1. TiTaC2 (R-3m), neutral O interstitial, 28-atom cell, from the pure elements: MACE-MPA-0 (machine-learned potential) formation enthalpy 2.09 eV